Calculated properties

[BSE on r2SCAN] CaMgF4 [C2/c], element: F, site: F2: BSE core-exciton binding energy of the first F K-edge peak = 1.4 eV, X-ray linear dichroism (XLD) at the fluorine K edge = 1.26 Mb